Crystal & Symmetry & System & Method & Remark & Surface energy [J/m2] \\
\hline
Fe2UCSi (1 0 0) surface & Cmcm & 5.5 Å thick film & DFT (PBEsol) & doubtful & 2.9 \\
Pt3Te2 (10-10) surface & R32 & 7.8 Å thick film & DFT-LDA & doubtful: it includes the strain energy of another functional's geometry & 1.0 \\
MgBaO2 (1 0 0) surface & P4/nmm & 11.8 Å thick film & r2SCAN+D4 & - & 1.1 \\
Zn4HgS2Te3 (11-20) surface & R3m & 6.2 Å thick film & HSE06 hybrid DFT & doubtful: it includes the strain energy of another functional's geometry & 0.2 \\